Computed values

- rhombohedral BiNbLi2O6 (R3, no. 146), +1% biaxial strain in the (0001) plane: GGA-PBEsol lattice parameter along the a axis 5.439 Å, unit-cell edge length c 30.51 Å, density ρ 5.248 g/cm³, average nearest-neighbor distance 1.956 Å, minimum first-shell distance around O 1.848 Å, maximum first-shell O–neighbour separation r_max 2.321 Å